formula & space group & case & theory & remark & principal ¹¹⁵In hyperfine coupling constant of smallest magnitude [MHz] & principal ¹¹⁵In hyperfine coupling constant of intermediate magnitude [MHz] & A(¹¹⁵In) principal value (largest in magnitude) [MHz] \\
\hline
zinc-blende InP & - & nearest-neighbor Va_P–C_P pair, charge +1, spin 1/2, about Cs symmetry, nucleus: In with 3 P at 2.53 to 2.54 Å, with the most spin & HSE06 hybrid DFT & this charge is never the stable one; the isotropic part lacks core polarization & 510 & 512 & 734 \\
bixbyite In2O3 & Ia-3 & nearest-neighbor O_i–Sn_In pair, charge 0, spin 1/2, on the In site with 6 O at a mean 2.19 Å, about C1 symmetry, nucleus: In with 6 O at 2.11 to 2.22 Å, 2.11 Å from the atom with the most spin & HSE06 hybrid DFT & this charge is never the stable one; the isotropic part lacks core polarization & -73.6 & -74.2 & -80.5 \\